Relaxed structures from a DFT study of the reaction NH2* → NH* + H* (decomposition of an adsorbed fragment; the group's H moves to a surface Si atom that is bonded to its site) at the two atoms of one dimer (Si-NH2 and bare Si) on otherwise H-covered 3C-SiC(001)-2×1

They can include metastable forms and reference structures, such as a clean host or a free molecule. Learned potentials proposed many of the starting structures, and made any amorphous part.

A slab (C48H32NSi64, net moment 1 μB), relaxed in r2SCAN+rVV10 with the first 48 atoms held:
145
Lattice="12.311 0 0 0 12.311 0 0 0 22.5" pbc="T T F"
H 1.539 1.739 6
H 4.617 1.739 6
H 7.694 1.739 6
H 10.772 1.739 6
H 1.539 4.416 6
H 4.617 4.416 6
H 7.694 4.416 6
H 10.772 4.416 6
H 1.539 7.895 6
H 4.617 7.895 6
H 7.694 7.895 6
H 10.772 7.895 6
H 1.539 10.572 6
H 4.617 10.572 6
H 7.694 10.572 6
H 10.772 10.572 6
Si 1.539 1.21 7.393
Si 4.617 1.21 7.393
Si 7.694 1.21 7.393
Si 10.772 1.21 7.393
Si 1.539 4.946 7.393
Si 4.617 4.946 7.393
Si 7.694 4.946 7.393
Si 10.772 4.946 7.393
Si 1.539 7.365 7.393
Si 4.617 7.365 7.393
Si 7.694 7.365 7.393
Si 10.772 7.365 7.393
Si 1.539 11.101 7.393
Si 4.617 11.101 7.393
Si 7.694 11.101 7.393
Si 10.772 11.101 7.393
C 0 1.539 8.399
C 3.078 1.539 8.399
C 6.156 1.539 8.399
C 9.233 1.539 8.399
C 0 4.617 8.399
C 3.078 4.617 8.399
C 6.156 4.617 8.399
C 9.233 4.617 8.399
C 0 7.694 8.399
C 3.078 7.694 8.399
C 6.156 7.694 8.399
C 9.233 7.694 8.399
C 0 10.772 8.399
C 3.078 10.772 8.399
C 6.156 10.772 8.399
C 9.233 10.772 8.399
Si 3.09 0 9.527
Si 6.143 0 9.526
Si 9.246 0 9.525
Si 12.3 0 9.525
Si 3.09 3.079 9.458
Si 6.142 3.079 9.459
Si 9.243 3.077 9.455
Si 12.301 3.077 9.454
Si 3.091 6.156 9.529
Si 6.143 6.155 9.529
Si 9.245 6.155 9.525
Si 12.3 6.155 9.525
Si 3.09 9.232 9.458
Si 6.142 9.232 9.459
Si 9.243 9.234 9.455
Si 12.301 9.234 9.454
C 1.54 3.078 10.534
C 7.692 3.08 10.537
C 1.54 9.233 10.534
C 7.692 9.231 10.536
C 1.54 0 10.576
C 4.617 0 10.63
C 7.695 0 10.574
C 10.773 0 10.625
C 4.615 3.082 10.594
C 10.772 3.072 10.577
C 1.54 6.156 10.576
C 4.617 6.155 10.636
C 7.694 6.155 10.577
C 10.773 6.156 10.62
C 4.615 9.229 10.594
C 10.772 9.239 10.577
Si 1.539 1.552 11.623
Si 7.696 1.552 11.621
Si 1.538 4.604 11.625
Si 7.698 4.61 11.631
Si 1.538 7.707 11.625
Si 7.698 7.701 11.631
Si 1.539 10.759 11.623
Si 7.696 10.759 11.621
Si 4.616 1.552 11.72
Si 10.773 1.55 11.712
Si 4.614 4.609 11.732
Si 10.773 4.597 11.7
Si 4.614 7.702 11.732
Si 10.774 7.714 11.7
Si 4.616 10.759 11.72
Si 10.773 10.761 11.712
C 0.011 4.603 12.743
C 9.23 4.602 12.746
C 0.011 7.709 12.743
C 9.23 7.71 12.745
C 0.019 1.545 12.757
C 3.057 1.547 12.763
C 6.177 1.544 12.759
C 9.216 1.543 12.755
C 3.051 4.616 12.776
C 6.178 4.612 12.777
C 3.051 7.695 12.776
C 6.178 7.698 12.777
C 0.019 10.766 12.757
C 3.057 10.765 12.763
C 6.177 10.767 12.759
C 9.216 10.768 12.755
Si 0.346 0 13.787
Si 2.727 0 13.79
Si 6.507 0 13.788
Si 8.889 0 13.785
Si 0.341 3.08 13.799
Si 2.723 3.078 13.809
Si 6.516 3.071 13.802
Si 8.897 3.077 13.799
Si 0.303 6.156 13.764
Si 2.675 6.156 13.806
Si 6.514 6.155 13.795
Si 8.895 6.156 13.773
Si 0.341 9.231 13.799
Si 2.723 9.233 13.809
Si 6.516 9.24 13.802
Si 8.897 9.234 13.799
H 11.848 6.156 15.044
H 3.435 0 15.096
H 5.798 0 15.094
H 9.597 0 15.091
H 11.948 0 15.092
H 5.805 3.05 15.109
H 3.437 3.074 15.113
H 9.608 3.073 15.103
H 11.933 3.083 15.099
H 3.437 9.238 15.113
H 9.608 9.238 15.102
H 11.933 9.228 15.099
H 5.806 9.259 15.109
H 3.239 6.156 15.17
N 5.682 6.148 15.287
H 5.602 5.304 15.831
H 5.658 6.968 15.873
